Computed values

reaction Ru(cymene)(chd)* → Ru(chd)* + cymene* on Ru(10-15) precovered with 5.9 CO per nm², 1.69 nm² cell, chd: 1,3-cyclohexadiene, cymene: p-cymene / optB88-vdW//rev-vdW-DF2 (remark: the same calculation in rev-vdW-DF2 missed its lab check on clean surfaces' barriers; the barrier may be too high, as the path starts above the reactants' lowest state; any barrier to entering the layer is left out; only an estimate, as no saddle converged) / E_a,app (from the gas-phase reactant) -2.74 eV
reaction Mo(CH2CHCH2)Cp(CO)2* → Mo(cyclo[CCHCHCHCH])(CH2CHCH2)(CO)2* + H* on Mo(110) precovered with 11.4 O per nm², slab area 1.75 × 10⁻¹⁴ cm² per cell / rev-vdW-DF2 (remark: this method missed its lab check on clean surfaces' barriers; the layer has a lower arrangement that the search missed; the layer rearranges into a higher form than its reference, and a lower one may exist) / E_a,app (from the gas-phase reactant) 0.30 eV
HCOOH* → HCOO* + H* on EtCp-precovered Rh(111) (1.9 EtCp/nm²), slab area 1.57 × 10⁻¹⁴ cm² per cell / r²SCAN+rVV10//rev-vdW-DF2 (remark: the same calculation in rev-vdW-DF2 missed its lab check on clean surfaces' barriers; any barrier to entering the layer is left out; the slab's lower magnetic state isn't used) / E_a,app (from the gas-phase reactant) -0.69 eV
the reaction H2O2* → OOH* + H* on Ir(111) precovered with 2.5 Me-amd per nm², 1.61 nm² cell, Me-amd: N,N'-dimethylacetamidinate / rev-vdW-DF2 (remark: this method missed its lab check on clean surfaces' barriers; any barrier to entering the layer is left out) / E_a,app (from the gas-phase reactant) -0.45 eV